According to r2SCAN, a Zn atom (bonded to 3 O and 1 H; to 3 O without the defect; 1.69 Å from the defect) at an O vacancy holding one H (charge -1; as H on metal; the missing O was bonded to 2 Ga and 1 Zn; nearest metals Zn at 1.7 Å, Ga at 1.7 Å, Ga at 2.9 Å, Ga at 3.5 Å and In at 3.8 Å) in amorphous InGaZnO4 of low density (4.75 g/cm³) (remark: such values missed their lab check; a learned potential made the glass; metals trap two of the electrons, and in HSE06 such forms are almost never as stable as charge +1) has a ⁶⁷Zn NQCC (C_Q) of -22.5 MHz and a quadrupolar asymmetry parameter η_Q of 0.62.
According to LDA, Al,Sc-codoped polar orthorhombic (Pca2_1) Hf0.5Zr0.5O2 with Al on 6.25% and Sc on 6.25% of the cation sites and compensating vacancies on 3.12% of the O sites (stress-free, one quasi-random Hf14Zr14Al2Sc2O62 cell) (remark: not checked against measurements; a more distorted form of the stress-free polar phase is lower; uncertain, as one strain is very soft) has a bulk modulus (Voigt–Reuss–Hill average) of 216 GPa and an isotropic aggregate shear modulus, (G_V + G_R)/2 of 93 GPa.
According to PBEsol (partly with r2SCAN force constants) + T-matrix and Boltzmann transport, a P-on-As substitution in AlAs (neutral) (remark: the same calculation in r2SCAN missed its lab check) has a κ_lat(300 K) at a defect concentration of 1×10¹⁷ cm⁻³ of 70.5 W m⁻¹ K⁻¹, a κ_lat(300 K) at a defect concentration of 1×10¹⁸ cm⁻³ of 70.1 W m⁻¹ K⁻¹, a κ_lat(300 K) at a defect concentration of 1×10¹⁹ cm⁻³ of 66.9 W m⁻¹ K⁻¹, a lattice thermal conductivity (LTC) with 1 × 10^20 defects/cm^3 at T = 300 K of 50.8 W m⁻¹ K⁻¹ and a lattice part of the thermal conductivity at 300 K with 1 × 10²¹ defects per cm³ of 24.1 W m⁻¹ K⁻¹.
At the rev-vdW-DF2 level, NCCN on Mo(110) shows a net Bader charge of the adsorbate of -2.30 e, a ΔWF on adsorption, 1.12 nm² per adsorbate of 0.06 eV and a top harmonic vibrational frequency of the adsorbed species of 1233 cm^-1.
According to HSE06 on r2SCAN geometries, an O atom (of a hydroxyl; neighbours Zn at 1.98 Å (which has 4 O), In at 2.06 Å (5 O); H at 0.985 Å; 0.99 Å from the defect) at interstitial H (charge +1; as a hydroxyl; nearest metals Zn at 2.3 Å, Ga at 2.5 Å, Zn at 2.5 Å, In at 2.6 Å and Zn at 2.9 Å) in amorphous In-Ga-Zn-O (In:Ga:Zn = 1:1:4) (remark: such values missed their lab check; a learned potential made the glass; includes a lasting rearrangement of the glass; the sign means little, as η is near 1) has a NQCC C_Q for ¹⁷O of -4.93 MHz and a quadrupolar asymmetry parameter η_Q of 0.94.
At the r2SCAN level, a complex of a F-on-O substitution and interstitial H in α-Al2O3 (space group R-3c) (charge 0, atom: O with 4 Al at 1.89 to 2.02 Å, 2.6 Å from the defect) shows a QTAIM atomic charge of O in the ground state of -1.67 e and a change in O Bader charge relative to the perfect crystal of 0.00 e.
According to DD-PBE0, substitutional N at the O site in a-InGaZnO with In:Ga:Zn = 4:1:1 (at an O site originally bonded to In at 2.14 Å, In at 2.18 Å, In at 2.24 Å, In at 2.40 Å) (remark: a learned potential made the glass; not checked against measurements, and a related check on crystals missed; one site in one model) has a (+/−) thermodynamic transition level below the conduction band edge of 0.92 eV and a (+/−) thermodynamic transition level above the valence band edge of 1.94 eV.
According to ωB97M-V//ωB97X-D3(BJ), the gas-phase ion-pair formation e⁻ + ZrCl2(OMe)2 → ZrCl2(OMe)⁺ + OCH3⁻ + e⁻ (remark: not checked against measurements) has a thermochemical onset at 0 K of 10.58 eV.
According to DD-RSH-CAM, an As-on-F substitution in alpha-CaF2 (remark: a further charge may be stable) has a lower end of the stable charge-state range of -2 e.
According to LC-ωPBE-D3(BJ)/SMD//B3LYP-D4 with no outer waters, the aqueous conversion of [Ta(HPO4)(OH)3(H2O)2] (distorted octahedral, singlet, ligand bound by 1 phosphoryl O, protonated at phosphoryl O) to [Ta(HPO4)(OH)3(H2O)] (octahedral, singlet, ligand bound by 2 phosphoryl O, protonated at phosphoryl O) (balanced by liquid water; ligand, in any protonation state: phosphate) (remark: not checked against measurements) has a standard Gibbs free energy change at 25 °C of -7.3 kJ/mol.
At the r2SCAN on r2SCAN+rVV10 geometries level, an O atom (bonded to H and C, and to Ge of the surface) of intact adsorbed EtOH on clean (100) surface of germanium with p(2×2) ordering of buckled dimers (coverage 0.78 per nm²) shows an atoms-in-molecules (AIM) charge on O in the ground state of -1.18 e, a Bader charge of O with the core hole (hole charge included) of -0.77 e and an extra electrons in the adsorbate's Bader volumes with the core hole relative to the ground state (overestimate of charge transfer) of 0.25.
At the PBEsol level, P42/nmc tetragonal ZrO2 containing 12.5% cerium on the metal sites (clamped to the polar phase's (111) plane at -2% biaxial strain, in its own lowest orientation, one quasi-random Zr28Ce4O64 cell) (remark: not checked against measurements) shows a shortest edge length of the pseudo-cubic unit cell of 5.093 Å, a second-longest pseudocubic lattice parameter of 5.100 Å and a maximum pseudocubic lattice parameter of 5.206 Å.
According to harmonic transition-state theory on rev-vdW-DF2, the AlH(CH3)2Cl* → AlH(CH3)Cl* + CH3* reaction on aluminum-terminated γ-TiAl(110) (remark: this method missed its lab check on barriers; a lower path, on which other bonds change too, may exist; further bonds break past the saddle) has a log10 of the backward rate constant in site⁻¹ s⁻¹ at 300 °C and unit coverages of 8.9.
At the ωB97M-V/SMD//B3LYP-D4 with 12 explicit outer waters level, the uncharged aqueous species [VOF2(H2O)3] (octahedral, doublet) shows a net IAO charge on the outer-sphere waters of 0.10 e.
According to scalar-relativistic r2SCAN, an isolated pair of neutral Ga and Sn atoms (lowest electronic state found, spin-unrestricted) (remark: spin-contaminated, so the true ground state's may differ) has a difference between the numbers of majority- and minority-spin electrons at 0.35 Å of 1.
At the transition-state theory on r2SCAN+rVV10 level, HfI4 adsorbed on a full inhibitor layer of aniline (bound by aniline + OH* → C6H6N* + H2O; 4.2 per nm²), less one molecule per cell, on a-HfO2 with an OH site density of 6.7 sites/nm² (1.19 nm² cell) (remark: not checked against measurements; one patch of a glass that a learned potential made; with estimated vibrations) shows a k_B T² d ln k_des/dT for molecular desorption at 250 °C of 0.58 eV, a log10 of the desorption prefactor of the molecularly adsorbed species in s⁻¹ at 250 °C of 17.8, a log10 of the molecular desorption rate constant in s⁻¹ at 150 °C of 10.9, a log10 of the molecular desorption rate constant in s⁻¹ at 250 °C of 12.2 and a log10 of the molecular desorption rate constant in s⁻¹ at 350 °C of 13.1.